{"compound": "CH3C(C)CHC(CH3)CO adsorbed on Ru(0001)", "method": "rev-vdW-DF2", "Bader charge on the adsorbate (net) [e]": -1.09, "work function shift on adsorption at 1 adsorbate per 1.02 nm² [eV]": -0.71, "highest adsorbate normal-mode frequency (harmonic approximation) [cm-1]": 3015}
{"compound": "trisilylamine adsorbed on Si0.5Ge0.5(100), with OH on each dimer's Si and H on its Ge, on alternate sides of the row", "system": "coverage 0.82 per nm², intact", "method": "r2SCAN+rVV10", "remark": "one random arrangement of the alloy", "Bader charge on the adsorbate (net, positive for electron loss) [e]": 0.00, "VL shift upon adsorption [eV]": 0.13}
{"compound": "CH3-precovered Ir(111) (7.8 CH3 per nm²) with adsorbed CH4", "system": "A = 1.03 nm²", "method": "rev-vdW-DF2", "Bader charge on the adsorbate (net) [e]": 0.00, "ΔΦ (after minus before adsorption) [eV]": -0.01, "highest adsorbate normal-mode frequency (harmonic approximation) [cm-1]": 3060}
{"compound": "WCl6/TiN(100) adsorption system with a bare substrate", "system": "molecular adsorption, coverage 0.86 nm⁻²", "method": "r2SCAN+rVV10", "remark": "at best metastable, as a reacted form is lower in r2SCAN+rVV10", "Bader charge on the adsorbate (net, positive for electron loss) [e]": -1.51, "change in surface work function due to the adsorbate [eV]": 2.30, "absolute Hirshfeld spin moment of the adsorbate [μB]": 1.93}
{"compound": "InI3 adsorbed on α-cristobalite SiO2(101) with 4.9 × 10¹⁴ single silanols per cm²", "system": "molecular adsorption, coverage 0.61 nm⁻²", "method": "r2SCAN+rVV10", "Bader charge on the adsorbate (net, positive for electron loss) [e]": 0.01, "VL shift upon adsorption [eV]": 0.28}
{"compound": "surface-bound CoH on silicon-terminated CoSi2(111)", "method": "rev-vdW-DF2", "Bader charge on the adsorbate (net) [e]": -0.45, "work function shift on adsorption at 1 adsorbate per 1.12 nm² [eV]": -0.14, "highest adsorbate normal-mode frequency (harmonic approximation) [cm-1]": 1350}
{"compound": "AlMe2Cl adsorbed on bare monoclinic HfO2(-111)", "system": "molecular adsorption, coverage 0.76 nm⁻²", "method": "r2SCAN+rVV10", "Bader charge on the adsorbate (net, positive for electron loss) [e]": 0.11, "VL shift upon adsorption [eV]": 0.11}
{"compound": "CC(C)O on Mo(111)", "method": "rev-vdW-DF2", "Bader charge on the adsorbate (net) [e]": -2.41, "work function shift on adsorption at 1 adsorbate per 1.2 nm² [eV]": 0.14, "highest adsorbate normal-mode frequency (harmonic approximation) [cm-1]": 1292}